With PBEsol + Landauer transport, we obtain for Mn at the Σ27 (115)[1-10] symmetric tilt grain boundary in fcc Cu (Cu-site substitution, solute areal density 3.01 nm⁻²) (remark: the same calculation in r2SCAN missed its lab check on pure metals' clean boundaries; may depend on the cell's size; what a magnetic solute adds depends strongly on the functional; may not be converged; the boundary changed form in its last relaxation) a specific resistance of one spin channel alone (spin up) of 0.282 fΩ m² and a specific resistance of one spin channel alone (spin down) of 0.639 fΩ m².
With PBEsol + Landauer transport, we obtain for the Σ3 asymmetric tilt grain boundary with (552) and (112) boundary planes about the [1-10] axis in CsCl-type RuAl (remark: the same calculation in r2SCAN missed its lab check on pure metals' clean boundaries; its magnetic state is unsure) a specific resistance of one spin channel alone (spin up) of 3.03 fΩ m² and a specific resistance of one spin channel alone (spin down) of 3.03 fΩ m².